First-principles data

orthorhombic (Pca2_1) HfO2(001) ferroelectric capacitor with Re(0001) electrodes at zero bias, 8 cation planes thick, hcp Re strained to fit the film, abrupt single-domain model, polarization counted from cubic fluorite | RPBE on r2SCAN+rVV10 geometries (remark: the same calculation in r2SCAN+rVV10 missed its lab check; the electrode is strained by up to 5.3%; includes any change in the interface's bonding) | change in the electron barrier on polarization switching (pointing away from the electrode minus toward it) -1.28 eV
wurtzite-phase Al0.86Sc0.14N(0001) layer between two nickel (111) contacts held at the same potential, 8 cation planes thick, ordered alloy with zigzag chains of the rarer cation, fcc Ni strained to fit the film, abrupt single-domain model | PBEsol with a finer k-mesh on r2SCAN+rVV10 geometries (remark: the same calculation in r2SCAN+rVV10 missed its lab check; includes any change in the interface's bonding) | change in the electron barrier on polarization switching (pointing away from the electrode minus toward it) -0.25 eV